Calculated properties

With r2SCAN meta-GGA, we obtain for GeW₂Si₃O₁₄ (P2) a density of 4.05 g/cc, a decomposition energy (negative if stable) of 66 meV per atom and a cohesive energy of 6.17 eV/atom.